rev-vdW-DF2 gives the band of the bend of CH bonded to two C and Hf (mixed with the bend of OH bonded to Si; skeletal bend at CH bonded to two C and Hf; the 5th highest in wavenumber of 5 such; 9 modes per cell) at the reacting site after the step O-Hf(C5H5)2Cl* + H2O → O-Hf(C5H5)2(OH)* + HCl (earlier: HfCp2Cl2 binds at O-H and loses Cl as HCl) on α-cristobalite SiO2(101) with 4.9 single silanols per nm² (1.6 nm² cell) (remark: not checked against measurements; the product may have lower forms) an absolute IR intensity A per cell (E-field perpendicular to the surface) of 77 km/mol.